Q: What does r2SCAN + T-matrix and Boltzmann transport give for As on N's site in beta-Si3N4 (space group P63/m) (6h N site, charge -2, As relaxed off the site, no free-carrier scattering, 1e20 defects/cm³, averaged over directions) (remark: this method missed its lab check on dopants that give free carriers; the defect's scattering is probably a little low; may not be converged in the phonon mesh; this method makes the pure crystal's conductivity far too high)?
A: The Δ(1/κ) at 300 K is 11 m K/kW.